r²SCAN predicts that the (0001) surface of 2H-tungsten disulfide has a specific surface energy of 0.04 J m-2.